Calculated properties

Task: estimate the HSE06 on r²SCAN geometries result for an O atom (neighbours Ga at 1.80 Å (which has 3 O), Zn at 1.94 Å (4 O), Zn at 1.96 Å (4 O); 3.21 Å from the defect) at an O vacancy (charge +1; the missing O was bonded to 1 In, 1 Ga and 2 Zn; nearest metals Zn at 1.8 Å, Ga at 1.9 Å, In at 2.2 Å, Zn at 2.4 Å and In at 3.4 Å) in a-In–Ga–Zn–O with cation ratio In:Ga:Zn = 1:1:2 (remark: a learned potential made the glass; it may ionize in a larger cell; this form is never the stable one in HSE06).
Answer: s-like net spin within the atom's PAW radius 0.003 electrons and p-projected spin density integrated over the atomic PAW sphere 0.063 electrons

Task: estimate the a collision-limit estimate on ωB97M-V//PBE0-D3(BJ) result for the gas-phase reaction SiH2(NEt2)2 → SiH2(NEt2) + NEt2 (remark: not checked against measurements).
Answer: log10 of the upper-bound first-order rate constant (s⁻¹) in the high-pressure limit at 200 °C -22.2, log10 of the upper-bound first-order rate constant (s⁻¹) in the high-pressure limit at 300 °C -14.7 and log10 of the upper-bound first-order rate constant (s⁻¹) in the high-pressure limit at 400 °C -9.4

Q: What does r²SCAN+rVV10 give for fluorinated wurtzite ZnO(0001), with 5.6 bridging F per nm² (remark: the slab has an unscreened polarization field; a thin slab's edges, which may be those of its other face)?
A: The valence band edge position vs. vacuum is -6.82 eV and the conduction band minimum relative to the vacuum level is -5.19 eV.

Q: What does HSE06-D3(BJ)//r²SCAN+rVV10 give for the reaction O-MoCl4* + NH3 → O-MoCl3(NH2)* + HCl (co-reactant's ligand exchange; following O-H* + MoCl5 → O-MoCl4* + HCl; the grafted Mo is bonded to one O of the surface) on α-cristobalite SiO2(101) with 4.9 Q3 silanols (single Si-OH) per nm² (1.63 nm² surface cell) (remark: r2SCAN+rVV10 missed its lab check on barriers)?
A: The ΔE‡ (from the adsorbed state) is 1.38 eV, the transition-state energy relative to the separated reactants is -0.03 eV, the barrier for the back reaction of the adsorbed products is 0.18 eV and the overall reaction barrier, maximum energy rise from any state to a subsequent state, including product desorption is 1.74 eV.

Q: What does ωB97M-V//ωB97X-D3(BJ) give for the gas-phase formation of BClF2 and BCl2F from BF3 and BCl3 via ligand exchange (remark: not checked against measurements)?
A: The ΔH_rxn at 298 K is 2.5 kJ/mol, the reaction Gibbs energy Δ_rG at 100 °C and 1 bar is -4.5 kJ/mol, the reaction Gibbs energy Δ_rG at 200 °C and 1 bar is -6.4 kJ/mol, the reaction Gibbs energy Δ_rG at 300 °C and 1 bar is -8.3 kJ/mol and the reaction Gibbs energy Δ_rG at 400 °C and 1 bar is -10.2 kJ/mol.

Task: estimate the RPBE//rev-vdW-DF2 result for the reaction Ru(C6H6)(tmm)* → Ru(tmm)* + C6H6* on Ru(0001) (tmm: trimethylenemethane) (remark: the path may rise further; only an estimate, as no saddle converged).
Answer: E_a,app (from the gas-phase reactant) 1.37 eV

Task: estimate the transition-state theory on HSE06-D3(BJ)//r²SCAN+rVV10 result for the reaction N-H* + butanal → N-(butanal·H)* on amorphous Si3N4 with 4.3 NH2 and 4.3 NH per nm² (1.16 nm² cell, gas at 10 Pa) (remark: r2SCAN+rVV10 missed its lab check on sticking probabilities; its edge-sharing tetrahedra may be unusually reactive; one patch of a glass that a learned potential made; the slab has a lower form; with estimated vibrations).
Answer: log10 of the first-order rate constant for reaction of the adsorbed species, in s⁻¹, at 250 °C 3.6

Q: What does r²SCAN-D4/SMD//B3LYP-D4 with 12 explicit outer waters give for the aqueous equilibrium [Hf(H2O)8]⁴⁺ ⇌ [Hf(OH)(H2O)7]³⁺ + H⁺ (remark: the same calculation in ωB97M-V/SMD missed its lab check; the method's mean absolute error on like measurements is 2.6 log units)?
A: The acid dissociation constant (pKa) at 25 °C is -0.5.

Q: What does PBEsol ΔSCF on r²SCAN+rVV10 geometries give for a surface Mo atom (bonded to 2 O and 10 Mo, and to O of the adsorbate; 1.1 Å below the adsorbate-free surface's top heavy atom) beside the adsorbed product of the step H2O → OH* + H* (H2O dissociates at a bond to H) on Mo(110), with half a layer of O in threefold hollows (2×1) (coverage 0.89 per nm²) (remark: the product may have lower forms)?
A: The Mo 3d5/2 BE (vs. E_F, one-point calibration to experiment) is 228.36 eV and the ΔE_B(Mo 3d5/2) relative to the substrate line is 0.46 eV.

Q: What does r²SCAN+rVV10 give for a gain peak (mostly the symmetric B-H stretch of BH2 bonded to two Ge) in the infrared difference spectrum (after less before, reacting groups only, field normal to the surface, 20 cm-1 line width) of the step B2H6(g) → BH3* + BH3(g) (at the two atoms of one dimer (bare Ge and bare Ge)) on otherwise H-covered Si(001)-2×1, with its top layer of Ge (2.4 nm² cell) (remark: not checked against measurements; this method's intensities are noisy on Si and Ge, and weak ones by twofold or more; the product may have lower forms)?
A: The gain in integrated IR intensity per cell, taken as that of one line of matching height is 21 km/mol.

Task: estimate the r2SCAN result for Ta replacing Si in WSi2 (space group I4/mmm, #139) (rich conditions defined by equilibrium with the elemental solids or by vacancy formation energies falling to zero, other intermetallic or compound phases disregarded) (remark: not checked against measurements; may not be converged with the cell's size).
Answer: heat of solution of bulk tantalum at the W-rich limit 2.11 eV and heat of solution of bulk tantalum at the Si-rich limit 2.58 eV

Task: estimate the RPBE + dilute-defect thermodynamics with r²SCAN vibrations result for Si on Rh's site in RhSi (space group Pnma) (remark: not checked against measurements).
Answer: log10 of the equilibrium defect concentration per lattice site at 400 °C in the stoichiometric crystal -18.2, lg c_d at thermal equilibrium, 400 °C, +0.2 at.% Rh off stoichiometry, c_d per lattice site -36.1 and lg c_d at thermal equilibrium, 400 °C, +0.2 at.% Si off stoichiometry, c_d per lattice site -2.7

Task: estimate the PBE0-D3(BJ)//ωB97X-D3(BJ) result for the gas-phase dissociative ionization e⁻ + SbHMe2 → SbHMe + CH3⁺ + 2 e⁻ (remark: not checked against measurements).
Answer: 0 K thermochemical threshold energy 12.40 eV

Task: estimate the r²SCAN with HSE06 band edges result for Ru on Ge's site in diamond-cubic Ge (space group Fd-3m) (remark: an unsure finite-size correction; this method missed its lab check on levels).
Answer: E_ZPL (hole capture, initial charge -1) 0.58 eV

Q: What does rev-vdW-DF2 give for a stack of α-In2Se3-type In2S3 (fourfold side up), α-In2Se3-type In2S3 (fourfold side down) and α-In2Se3-type In2S3 (fourfold side down) (bottom to top) in AcBbA BaAcB AbBcA stacking (site order: bottom to top, uppercase = anion) (remark: not checked against measurements; rough, as the gap is nearly or fully closed)?
A: The vertical distance between the adjacent surface atomic planes of layers 1 and 2, counted from the bottom is 3.004 Å and the vertical distance between the adjacent surface atomic planes of layers 2 and 3, counted from the bottom is 2.925 Å.

Task: estimate the ωB97M-V/SMD//B3LYP-D4 with 12 explicit outer waters result for [In(HPO4)(H2O)5]⁺ in aqueous solution (octahedral, singlet, ligand bound by 1 phosphoryl O, protonated at phosphoryl O; ligand, in any protonation state: phosphate).
Answer: total intrinsic atomic orbital (IAO) charge on the outer waters 0.44 e

Task: estimate the r2SCAN result for the APB on (110) in AlSb (space group F-43m, #216) (offset in-plane from the ideal structure, free-electron density n_e = 2×10²⁰/cm³).
Answer: normal displacement across the fault (positive for expansion) 0.077 Å

Task: estimate the r²SCAN+rVV10 result for a freestanding HfO2 membrane with (001) faces and 6 cation layers, derived from the polar oIII polymorph (Pca2_1) (polar c axis, -3% in-plane biaxial strain, 1 OH⁻ on the P+ face and 1 H⁺ on the P− face per 25 Å²) (remark: not checked against measurements).
Answer: Δd_1,2/d_bulk (cation layers counted from the positive-polarization face) -2.9 %, Δd_2,3/d_bulk (cation layers counted from the positive-polarization face) -0.2 %, Δd_3,4/d_bulk (cation layers counted from the positive-polarization face) -0.2 %, Δd_4,5/d_bulk (cation layers counted from the positive-polarization face) 0.3 % and Δd_5,6/d_bulk (cation layers counted from the positive-polarization face) -0.6 %

Q: What does optB88-vdW//rev-vdW-DF2 give for the reaction Al(N(CH3)2)(iPr-amd)* → Al(iPr-amd)* + N(CH3)2* on Al/Ni-terminated NiAl(110) (iPr-amd: N,N'-diisopropylacetamidinate) (remark: this method puts whole depositions too far uphill)?
A: The ΔE_rxn (species adsorbed separately) is 0.75 eV.

Task: estimate the ωB97M-V//ωB97X-D3(BJ) result for the gas-phase dissociation 1,2,4,5-C6H2F4⁺ → C6HF4 (SMILES Fc1[c]c(F)c(F)cc1F) + H⁺ (parent molecule: 1,2,4,5-tetrafluorobenzene) (remark: not checked against measurements).
Answer: energy change on dissociation at 0 K 9.40 eV

Task: estimate the HSE06 on r²SCAN geometries result for an O atom (bonded to 2 In, 1 Ga and 1 Zn; 2.63 Å from the defect) at interstitial H (charge -1; as H on metal; nearest metals In at 2.1 Å, In at 2.1 Å, Zn at 2.7 Å, Ga at 2.7 Å and In at 2.7 Å) in InGaZnO4 with an amorphous structure (remark: such values missed their lab check; a learned potential made the glass; usually not the lowest form at this charge).
Answer: ¹⁷O quadrupole coupling constant (C_Q) 4.53 MHz

Task: estimate the LDA on r²SCAN+rVV10 geometries result for a shorted capacitor of polar (Pca21) Hf0.5Zr0.5O2 (001) between CoAl(110) electrodes (8 cation planes thick, ordered alloy, CsCl-type CoAl strained to fit the film, abrupt single-domain model, polarization counted from cubic fluorite) (remark: not checked against measurements; the electrode is strained by up to 6.9%; sensitive to spin).
Answer: electric field in the film perpendicular to the interfaces (positive in the polarisation direction) 4.4 MV/cm

Task: estimate the LAK on r²SCAN geometries result for an In atom (bonded to 5 O at 2.13 to 2.19 Å) in a-In–Ga–Zn–O with cation ratio In:Ga:Zn = 5:1:3 (quenched, defect-free, sample ID 1) (remark: such values missed their lab check, which had only other elements; a learned potential made the glass; the sign means little, as η is near 1).
Answer: ¹¹⁵In quadrupolar coupling constant C_Q 156 MHz

Q: What does a mean-field microkinetic model on rev-vdW-DF2 (worse than guessing on published processes) give for thermal ALD of TiAl on Al-terminated γ-TiAl(110) from Ti(N(CH3)2)3Cp, then Al(CH3CH(CH2)CH3)3 (doses: 10 Pa for 2 s then 100 Pa for 10 s, with 5 s purges) (remark: this model missed its lab check; the model has no sink for the precursor's carbon, so any that stays limits growth; saturation is unsure, as dense layers rebuild the surface; no growth of TiAl, with solid TiC favoured; that may be false, as this functional puts deposition too far uphill; not yet steady)?
A: The net Al atom uptake per ALD cycle at 100 °C is 0.00 atoms/nm² and the net Ti atom uptake per ALD cycle at 100 °C is 0.00 atoms/nm².

Q: What does RPBE//rev-vdW-DF2 give for SiH3SiH2SiH2* → SiH2SiH2* + SiH3* on Si-terminated IrSi(011) (b < a < c) (remark: not checked against measurements; an adsorbate has partly split; a pose with a barely broken bond is lower)?
A: The ΔE_rxn (species adsorbed separately) is -0.99 eV.

Task: estimate the PBEsol result for Ruddlesden-Popper Sr3Hf2O7 ((001) film at +2% biaxial strain, space group Cmc21, the ideal Ruddlesden-Popper cell's axes a ≤ b, single domain at 0 K and fixed strain) (remark: not checked against measurements; the cell is polar, so this may be a frozen ferroelectric's response).
Answer: average static permittivity ⟨ε_s⟩ 31.4, through-thickness static relative permittivity 16.7, ε_a(0) 38.8, static relative permittivity along the b axis 38.8 and c-axis static dielectric constant 16.7

Q: What does HSE06 + transition-state theory with r²SCAN prefactors give for an O vacancy in amorphous In-Zn oxide (In:Zn = 1:3) (153-atom sample no. 3) (remark: a learned potential made the glass; not checked against measurements; the highest saddle's energy is only estimated)?
A: The log D (base 10, D in cm²/s) for the +2 charge state at 100 °C is -23.6, the log D (base 10, D in cm²/s) for the +2 charge state at 200 °C is -18.9, the log D (base 10, D in cm²/s) for the +2 charge state at 300 °C is -15.9 and the log D (base 10, D in cm²/s) for the +2 charge state at 400 °C is -13.7.

Task: estimate the PW6B95-D3(BJ)//ωB97X-D3(BJ) result for the reactant complex of the gas-phase oxidative addition Ru(C2H5)Cp(CO) + SiH2Cl2 → Ru(SiH2Cl)(C2H5)CpCl(CO) (singlet) (remark: not checked against measurements).
Answer: enthalpy change from the free reactants at 298 K -107.4 kJ/mol

Task: estimate the r²SCAN+rVV10 result for the reaction B-O + HF → B-F + H-O of one molecule with one B-O bond in borosilicate glass with an atomic ratio B:Si = 4:15 (modeled as Si30B8O72) (for one 1.36 Å bond taken as typical, with O (linking 1 B and 1 Si at 125°) displaced from the attacked B (3-fold coordinated by O)) (remark: this method missed its lab check on reaction energies; the glass is a bond-switching model; the attacked bond doesn't fully break).
Answer: reaction energy ΔE referenced to the isolated molecule and the bare glass, negative if favorable -0.47 eV

Q: What does a collision-limit estimate on CCSD(T)//PBE0-D3(BJ) give for the gas-phase reaction Hf(SiCl3)(NMe2)3 → Hf(NMe2)3 + SiCl3 (remark: not checked against measurements)?
A: The log10 of the upper-bound first-order rate constant (s⁻¹) in the high-pressure limit at 200 °C is -18.2, the log10 of the upper-bound first-order rate constant (s⁻¹) in the high-pressure limit at 300 °C is -11.5 and the log10 of the upper-bound first-order rate constant (s⁻¹) in the high-pressure limit at 400 °C is -6.8.

Task: estimate the HSE06 + a hydrogenic model with r²SCAN's band mass result for Si replacing Sb in rhombohedral Sb2Te3 (remark: an unsure finite-size correction; spin-orbit coupling matters here, and is left out; this method missed its lab check).
Answer: transition level ε(0/1-) measured from the VBM 0.00 eV and transition level ε(0/1-) measured down from the CBM 0.43 eV

Q: What does r²SCAN+rVV10 give for RuCp2 adsorbed on bare monoclinic WO3(001) (coverage 0.92 per nm², intact) (remark: the gap nearly closes, so it's sensitive to the cell and method)?
A: The closest nonbonded contact between adsorbate C and surface W is 3.12 Å and the largest Δd(Ru-C) on adsorption is 0.014 Å.